1. AgLiWO4 in I-4: HSE06 calculated band gap 4.3 eV
2. Ge7SiC4 in P3m1: HSE06 calculated band gap 0.0 eV
3. Ge3Si2C in P3m1: HSE06 calculated band gap 0.0 eV
4. Ag2Al2S3Te in C2: MGGAC calculated band gap 2.5 eV